First-principles data

| Crystal | Space group | expt. | Functional | Result |
|---|---|---|---|---|
| EuGd2Se4 | I-42d | - | PBE | heat of formation -1.9 eV per atom |
| Pt7Sb | Fm-3m | - | r²SCAN | density ρ 19.40 g/cc; decomposition energy (negative if stable) 29 meV/atom; cohesive energy of the solid 5.39 eV per atom; density of states at the Fermi level 1.17 per eV per atom |
| LaTiOsO6 | P312 | - | r²SCAN | heat of formation -2.6 eV per atom |
| BaAl2O4 | I-4 | BaAl2O4 (P63): density 3.99 g/cm³ | r²SCAN | density ρ 3.80 g/cc; decomposition energy (negative if stable) 55 meV/atom; cohesive energy of the solid 6.21 eV per atom |
| BaAu2GeSe4 | I222 | - | HSE06 | calculated minimum direct band gap 1.04 eV |
| KPbNbTcO6 | F-43m | - | r2SCAN+rVV10 | density ρ 7.03 g/cc; decomposition energy (negative if stable) 0 meV/atom; cohesive energy of the solid 5.65 eV per atom |
| NaCuSe2 | Pnnm | - | r²SCAN | total magnetic moment per atom 0.0 μB per atom |
| Na4MoO4(SO4) | F222 | - | r²SCAN | density ρ 2.99 g/cc; decomposition energy (negative if stable) 27 meV/atom; cohesive energy of the solid 4.62 eV per atom |
| froodite (PdBi2) | - | - | r2SCAN+rVV10 | total magnetic moment per atom 0.0 μB per atom |
| BaPd2Pb2 | P4/nmm | - | r²SCAN | total magnetic moment per atom 0.0 μB per atom |
| HfGe2 | Cmcm | - | PBE | compression modulus 112 GPa |
| Cs3Bi | Fm-3m | - | HSE06 | calculated minimum direct band gap 1.19 eV |
| Ca2Hg3Tl3 | Pn-3m | - | r²SCAN | total magnetic moment per atom 0.0 μB per atom |
| Li8Ta2S9 | P-1 | - | r²SCAN | calculated minimum direct band gap 2.85 eV |
| BP | I-43d | BP (zinc blende, F-43m): band gap 2.0 eV | HSE06 | calculated bandgap energy 1.1 eV |
| LaCm3O6 | P3m1 | - | HSE06 | calculated minimum direct band gap 4.53 eV |